According to GGA-PBEsol, ordered ZnGe<sub>0.5</sub>Si<sub>0.5</sub>N<sub>2</sub> [I-42m] has a formation energy from the elements of -0.56 eV per atom.
At the HSE06+D3(BJ) level, InSbS2Se [P21/m] shows a formation energy from the elements of -0.43 eV per atom.
At the r²SCAN level, CsHgInBr<sub>6</sub> [P312] shows a lattice constant a of 7.119 Å, a lattice constant c of 8.244 Å, a theoretical density of 4.258 g/cc and a mean NN distance of 2.819 Å.
According to HSE, Ba<sub>2</sub>RhVO<sub>6</sub> [Fm-3m] has a calculated band gap of 1.71 eV.
At the PET-OMat-S (machine-learned potential) level, WRu<sub>3</sub>Si<sub>2</sub> [P4/mmm] shows a formation energy from the elements of -0.44 eV per atom.
According to TPSS, MgAl<sub>2</sub>GeN<sub>4</sub> [I-42m] has a calculated direct gap E<sub>g</sub>,dir of 3.400 eV.
At the optB86b-vdW level, YZrN<sub>2</sub> [R-3m] shows an electronic density of states near the Fermi level (within about 0.2 eV) of 0.240 states/eV per atom and a mean Fermi speed of 8.173 10⁵ m/s.
At the r²SCAN level, Rb<sub>2</sub>NbF<sub>4</sub> [Fmmm] shows a formation energy from the elements of -2.47 eV per atom.